## Br2C6F4 (P21/c), fixed C6F4I2 cell
r2SCAN+D3(BJ) results
average electron effective mass: 0.72 m_e

## Au3NbNi (C2/c)
r²SCAN results
average distance from the Nb site to its 12 nearest neighbors: 2.829 angstrom

## AlAsAu2Se4 (I-4)
r²SCAN results
hole effective mass mh* harmonically averaged over directions: 0.458 m_e

## Mg2SeTe5Zn4 (P3m1)
PET-OMat-S (machine-learned potential) results
heat of formation: -0.62 eV atom⁻¹

## Au2CoSn (F-43m)
optB88-vdW results
remark: doubtful: it includes the strain energy of another functional's geometry
energy relative to the P4/mmm phase: -27.40 meV/atom

## Ga5NiSc (P4/mmm)
HSE06 results
heat of formation: -0.49 eV atom⁻¹

## Ag2BaSeSiTe3 (Cmm2)
HSE06 results
atomic volume: 31.1 A^3/atom

## CsO4Rb2Re (I-42m)
HSE06 results
density: 5.152 g cm⁻³
average nearest-neighbor distance: 2.221 angstrom
lattice parameter a: 6.631 angstrom
unit-cell edge length c: 8.123 angstrom
average distance from the Re site to its 4 nearest neighbors: 1.808 angstrom

## S4Te2Ti3 (P3m1)
HSE06+D3(BJ) results
density of states within about 0.2 eV of the Fermi energy: 0.168 states/eV per atom

## BaPb2SeTe2 (Immm), fixed SrPb2Te2Se cell
PBEsol results
average electron effective mass: 0.17 m_e

## Hf2IrSi2 (P4/mbm), +4.5% shear strain between [100] and [001]
PET-OMat-S (machine-learned potential) results
elastic strain energy: 11.48 meV/atom
shear stress: 4.999 GPa

## LaLu5IrTe2 (Amm2)
HSE06 results
density of states within about 0.2 eV of the Fermi energy: 0.639 states/eV per atom